Calculated properties

FeB2 (space group Pnma), at 15 GPa by HSE -> calculated smallest direct gap 1.470 eV
BeZnSn₂Sb₃P (space group P1, No. 1) by GW (G0W0@r²SCAN) -> calculated smallest direct gap 0.823 eV
Ti₄AuC₂S (space group P6̄m2, No. 187), lattice parameters set to V₄AuC₂S values by HSE -> density of states within about 0.2 eV of the Fermi level 0.485 states/eV per atom
SnHg2Zn2Te5 (space group R3m) by LDA (remark: doubtful: it includes the strain energy of another functional's geometry) -> formation energy -0.15 eV/atom
Ti₃MoSi₂Ge₂ (space group Pmm2, No. 25) by GGA-PBEsol -> bulk modulus 153 GPa
Al₃N₂As (space group P3m1, No. 156) by r²SCAN -> lattice constant a 3.317 Å, lattice constant c 8.612 Å, density 3.722 g/cm³, mean distance to the nearest neighbour 1.979 Å
K₂InI₅ (space group C2, No. 5) by AM05 -> volume 52.0 Å³/atom
VSnPtSe₆ (space group Cm, No. 8) by r²SCAN+D3(BJ) -> density of states within about 0.2 eV of the Fermi level 0.398 states/eV per atom, spin polarisation near the Fermi level 54.39 %, largest spin moment on one atom 1.591 μB
TiPt (space group Cmcm) by HSE -> calculated band gap 0.00 eV
TiPt2Se4Te2 (space group P-3m1), +1% uniaxial strain along [11-20] by rVV10 -> density of states within about 0.2 eV of the Fermi level 0.405 states/eV per atom, spin polarisation near the Fermi level 52.76 %, largest spin moment on one atom 0.319 μB, energy relative to the unstrained cell 0.685 meV/atom, uniaxial stress, positive in tension 0.894 GPa
SnCd₃SeTe₃ (space group R3m, No. 160) by GGA-PBEsol -> density of states within about 0.2 eV of the Fermi level 0.035 states/eV per atom
Ca₂SnBi (space group P4/mmm, No. 123) by PBEsol+D3 -> density of states within about 0.4 eV of the Fermi level 0.454 states/eV per atom
NaBeAs (space group P6̄m2, No. 187) by GGA-PBEsol (remark: doubtful: two programs disagree under PBEsol) -> mean lattice thermal conductivity at 300 K 8.670 W/(m K), lattice thermal conductivity across the c axis at 300 K 11.75 W/(m K), mean lattice thermal conductivity at 300 K with a single isotope of each element 8.670 W/(m K)
W₅MoAl₂ (space group P4̄m2, No. 115) by EAM (force field) -> bulk modulus 285 GPa
stannite Cu₂CdGeTe₄, ε_[001] = -0.8%, uniaxial by r²SCAN -> volume 28.6 Å³/atom
Sc3GaN4 (space group Pmmm), +2.4% biaxial strain in the (010) plane, other dimensions held by HSE -> calculated smallest direct gap 1.622 eV